Simulation summary

We ran RPBE on a (110)-oriented surface of GaRhSc2 (Fm-3m, cubic) (remark: on (110), nearest to Rh) and found that its transition-state energy for splitting N2 in RPBE is 0.28 eV and its energy of N2's fragments side by side in RPBE is -1.08 eV. We ran RPBE on the (0001) surface of Li3Ba4SiP2 (R3m) (remark: on the first side of (0001), nearest to Si) and found that its transition-state energy for splitting N2 in RPBE is 0.87 eV and its energy of N2's fragments side by side in RPBE is -1.37 eV.